Calculated properties

r2SCAN predicts that intermetallic Nb<sub>6</sub>AuBi (Cmcm, no. 63) has a bulk modulus of 124 GPa.

r2SCAN gives KRh<sub>2</sub>O<sub>4</sub> (potassium rhodium oxide) (Pmmn, no. 59) (remark: the magnetic order is undecided) a largest atomic moment of 0.09 μB, a magnetisation of 0.00 T, a size of the spin polarisation at Fermi level of 2 % and a lead of parallel spins over the best other order of 1 meV per magnetic atom.

r2SCAN predicts that intermetallic Sr<sub>2</sub>Pt<sub>2</sub>Al (C2/c, no. 15) has a bulk modulus of 71 GPa.

r2SCAN gives Pd<sub>4</sub>Sb (palladium antimonide) (P-1, no. 2) a shear modulus of 31 GPa and a Young's modulus of 86 GPa.

r²SCAN+rVV10 gives Ca3NF3 (Pm-3m) a magnetic moment of 0.00 μB/atom.

r²SCAN+rVV10 gives Y2MgTe4 (Fd-3m) a magnetic moment of 0.00 μB/atom.

r2SCAN predicts that Al<sub>3</sub>CrVSiO<sub>12</sub> (P-1, no. 2) has a magnetic moment of 0.00 μB/atom.

HSE06 gives Cs<sub>2</sub>HfI<sub>4</sub>Br<sub>2</sub> (P4<sub>2</sub>/mnm, no. 136) a calculated band gap of 3.32 eV.